- BaPdSn<sub>3</sub> (I4mm): r²SCAN bulk modulus B<sub>0</sub> 61 GPa
- (2 0 -1) As<sub>4</sub>Mg<sub>3</sub>Ni<sub>7</sub> surface (C2/m), treated as non-magnetic: r²SCAN surface energy σ 0.99 J m⁻²
- MgCo2Mn2O8 (Imm2): r²SCAN+U atomic volume 10.2 Å³ per atom
- Sr2MnO4 (I4/mmm): r²SCAN calculated E<sub>gap</sub> 1.20 eV
- Cs2AgAlF6 (Fm-3m): r²SCAN electronic contribution to the dielectric constant from r2SCAN 2.43
- PRhS (P2<sub>1</sub>3): HSE06 calculated E<sub>gap</sub> 2.25 eV
- ordered Ba<sub>0.6</sub>Sr<sub>0.4</sub>Cl<sub>2</sub> (R-3m): HSE06 net magnetic moment μ 0.00 μ_B/atom
- MgNi3Si2 (P63/mmc): r²SCAN, Reuss's bound at 300 K bulk modulus in the Reuss approximation at T = 300 K from the r2SCAN meta-GGA 112.3 GPa
- Ru<sub>2</sub>Si (Pnma): PBEsol+DMFT at 600 K with a fixed double counting, paramagnetic charge gap of the paramagnetic DMFT solution 0.0 eV, DMFT mass enhancement 1.16, linear specific-heat coefficient γ (DMFT, per f.u.) 6.9 mJ/(mol K²), instantaneous local moment (DFT+DMFT) 1.502 μB, long-time local moment from DMFT 0.11 μB
- C<sub>2</sub>CaO<sub>6</sub>Sr (Pmc2<sub>1</sub>): diffusion Monte Carlo on cohesion (with LDA's fixed nodes) DMC cohesive energy 5.99 eV/atom
- NiRh<sub>4</sub>Si<sub>2</sub> (R-3m): r²SCAN enthalpy of formation -0.62 eV/atom
- AlHS (Pnnm): r²SCAN+rVV10 net magnetic moment μ 0.00 μ_B/atom